Simulation summary

monoclinic hafnium(IV) oxide, silicon replacing hafnium next to copper in an interstitial position, charge +2, C1 symmetry, local vibrational mode: the only one, mainly a stretch of O-Si
functional: r2SCAN
remark: its lab check passed, but had no case like this; may lie within the host's longitudinal optical band
change in harmonic wavenumber when the defect's silicon-28 atom is replaced by silicon-30: -7.7 cm^-1
¹⁶O → ¹⁸O isotope shift of the harmonic frequency for an O atom 1.66 Å from the defect Si atom: -29.0 cm^-1

rhombohedral lanthanum aluminium oxide, hafnium replacing aluminum next to hydrogen in an interstitial position, charge +1, C1 symmetry, local vibrational mode: the highest of 4, an asymmetric La-H-La stretch
functional: r2SCAN
remark: may depend on the cell's size and k-points
H→D isotope shift of the defect's harmonic vibrational frequency: -308.8 cm^-1
harmonic isotopic frequency ratio ω_H/ω$_{D}$ (D substituted for the H atom of the defect): 1.379

2H-moly disulfide, selenium replacing sulfur next to hydrogen in an interstitial position, 2H polytype, at the measured lattice, charge 0, C1 symmetry, local vibrational mode: the highest of 3, mainly a stretch of S-H
functional: r2SCAN
H→D isotope shift of the defect's harmonic vibrational frequency: -590.3 cm^-1
harmonic isotopic frequency ratio ω_H/ω$_{D}$ (D substituted for the H atom of the defect): 1.396
vibrational isotope shift Δν in the harmonic approximation with one S lying 1.40 Å from the defect's H changed from ³²S to ³⁴S: -1.5 cm^-1

GaAs (gallium monoarsenide), selenium replacing arsenic next to silicon replacing arsenic, charge 0, Cs symmetry, local vibrational mode: the 3rd highest of 3, mainly a stretch of Ga-Si
functional: r2SCAN
change in harmonic wavenumber when the defect's silicon-28 atom is replaced by silicon-30: -10.0 cm^-1

InP (indium monophosphide), magnesium replacing indium next to silicon replacing indium, charge 0, Cs symmetry, local vibrational mode: the highest of 12 found about its light atoms, mainly a stretch of P-Si
functional: r2SCAN
remark: further local modes may be missing
change in harmonic wavenumber when the defect's silicon-28 atom is replaced by silicon-30: -8.6 cm^-1

MgO (magnesium monoxide), boron replacing magnesium next to titanium replacing magnesium, charge +3, Cs symmetry, local vibrational mode: the highest of 4
functional: r2SCAN
remark: its lab check passed, but had no case like this
isotopic shift Δν in the harmonic approximation (¹⁰B relative to ¹¹B at the B atom of the defect): 42.2 cm^-1

wurtzite GaN [P63mc], B on Ga's site next to interstitial N, charge +3, Cs symmetry, local vibrational mode: the 10th highest of 13, in a phonon gap
functional: r2SCAN
remark: its lab check passed, but had no case like this
isotopic shift Δν in the harmonic approximation (¹⁰B relative to ¹¹B at the B atom of the defect): 3.9 cm^-1
harmonic ¹⁴N → ¹⁵N isotope shift for an N atom 1.45 Å from the defect B atom: -5.7 cm^-1

hexagonal La2O3 [P-3m1], interstitial H next to interstitial O, charge -1, at a 6-fold site of O, C2h symmetry, local vibrational mode: the 2nd highest of 5, an asymmetric O-H-O stretch
functional: r2SCAN
remark: the structure may be metastable in r2SCAN
H→D isotope shift of the defect's harmonic vibrational frequency: -345.3 cm^-1
harmonic isotopic frequency ratio ω_H/ω$_{D}$ (D substituted for the H atom of the defect): 1.378